ErAuPb in F-43m was studied in DFT (r2SCAN) (remark: 4f levels left out), where its computed VBM–CBM gap equals 0.0 eV.
Within hybrid DFT (HSE06), orthorhombic Rh2Se in Cmcm is found to have a computed VBM–CBM gap of 0.0 eV.
Within DFT (r2SCAN), rhombohedral Sc2Au2Zn15 in R-3m is found to have a computed VBM–CBM gap of 0.0 eV.
trigonal BaCa2Bi2 in P-3m1 was studied in hybrid DFT (HSE06), where its computed VBM–CBM gap equals 1.6 eV.
Within hybrid DFT (HSE06), monoclinic KSr2ScCl8 in P2/m is found to have a computed VBM–CBM gap of 5.3 eV.
orthorhombic Sn4OSe3 in Pmn21 was studied in r²SCAN+rVV10, where its computed VBM–CBM gap equals 0.6 eV.
Within hybrid DFT (HSE06), triclinic C11H8IN3O2 in P-1 is found to have a computed VBM–CBM gap of 3.5 eV.
trigonal RhAsCl2 in P3m1 was studied in hybrid DFT (HSE06), where its computed VBM–CBM gap equals 2.5 eV.
monoclinic ordered Y3AuTe0.5Se1.5 in C2/m was studied in hybrid DFT (HSE06), where its computed VBM–CBM gap equals 0.0 eV.
triclinic Li4FeNbTe2O12 in P1 was studied in hybrid DFT (HSE06), where its computed VBM–CBM gap equals 3.4 eV.
Within r²SCAN+rVV10, triclinic C20H12ClFO2S in P-1 is found to have a computed VBM–CBM gap of 2.6 eV.
Within hybrid DFT (HSE06), orthorhombic NiMnNp2S5 in Cmc21 is found to have a computed VBM–CBM gap of 0.9 eV.